RhPt2Zn (R-3m) by MACE-MPA-0 (machine-learned potential) => compression modulus 216 GPa
TaMoWAl (I4/mmm, tetragonal) by MACE-MPA-0 (machine-learned potential) => compression modulus 180 GPa
TaVP$_2$O$_{10}$ (P4mm, tetragonal) by PBEsol => compression modulus 103 GPa
Zr$_3$MoC$_2$N$_2$ (Cm, monoclinic) by PBEsol => compression modulus 263 GPa
CsK3Ac4Cl16 (R-3m) by PET-MAD-S 1.6 (machine-learned potential) => compression modulus 27 GPa
Li$_4$V$_4$Os$_4$Sn$_3$Pb (P$\bar{4}$3m, cubic) by PET-MAD-S 1.6+D3(BJ) (machine-learned potential) => compression modulus 166 GPa
AuCrTe2 (R-3m) by PET-OMat-S (machine-learned potential) => compression modulus 49 GPa
SrNi$_2$Si (Pmmn, orthorhombic) by PET-OMat-S (machine-learned potential) => compression modulus 67 GPa
Ga4GeSb2Te (I-42m) by PBEsol => compression modulus 51 GPa
BaScAuSe$_3$ (P2$_1$/m, monoclinic) by PBEsol => compression modulus 50 GPa
Pt$_4$Cu$_5$ (I4/mmm, tetragonal) by PET-OMat-S (machine-learned potential) => compression modulus 186 GPa
TiVCrMn (F$\bar{4}$3m, cubic) by MACE-MPA-0 (machine-learned potential) => compression modulus 191 GPa
CdI2-type SiS2 (P-3m1) by r2SCAN+D3(BJ) => compression modulus 48 GPa
Rh$_3$Pb (Fmmm, orthorhombic) by PET-MAD-S 1.6 (machine-learned potential) => compression modulus 188 GPa
Mn$_2$Fe$_3$Pd$_3$Ni$_2$ (P4mm, tetragonal) by PBEsol (remark: not the ground state) => compression modulus 180 GPa
TlSO2F (P2_1/m, no. 11) by SevenNet-0 (machine-learned potential) => compression modulus 18 GPa
MgCdSSe (Pmc2$_1$, orthorhombic) by r2SCAN => compression modulus 56 GPa
Ca3Mg4Y2 (P-3m1) by PBEsol => compression modulus 32 GPa
Hf4PdPtNi2Si4 (Pm) by HISS => compression modulus 171 GPa
SrIrZnSn (R3m, rhombohedral) by PBEsol => compression modulus 68 GPa
Cs$_2$PdSe$_2$ (Immm, orthorhombic) by HSEsol => compression modulus 30 GPa
In$_4$AsPSb$_2$ (I$\bar{4}$, tetragonal) by GAM => compression modulus 38 GPa
Zr$_2$Nb$_2$Pd (I4/mmm, tetragonal) by MACE-MPA-0 (machine-learned potential) => compression modulus 132 GPa
WIrRhAl (I4/mmm, tetragonal) by HSE06 => compression modulus 293 GPa
HfSb$_3$ (Cmcm, orthorhombic) by PBEsol => compression modulus 85 GPa
InAl2GaP3As (Pm) by HSE06 => compression modulus 79 GPa
MgBePo$_2$ (P$\bar{4}$m2, tetragonal) by PET-MAD-S 1.6 (machine-learned potential) => compression modulus 37 GPa
Y2O3 (C2/m) by HISS => compression modulus 159 GPa [measured: Y2O3 (Ia-3): bulk modulus 145 GPa]
Mg$_4$ZnCd$_3$S$_8$ (P1, triclinic) by PET-OMat-S (machine-learned potential) => compression modulus 55 GPa
IrRh$_2$Al$_4$ (Cmmm, orthorhombic) by PBEsol => compression modulus 182 GPa
Y$_2$FeAl$_6$ (Fm$\bar{3}$m, cubic) by r2SCAN (remark: doubtful) => compression modulus 86 GPa
IrCuZnGa (I$\bar{4}$m2, tetragonal) by MACE-MPA-0 (machine-learned potential) => compression modulus 163 GPa